DFT results

With HSE06@PBE, we obtain for MgZn₇Se₈ (Pm) a calculated minimum direct band gap of 2.492 eV.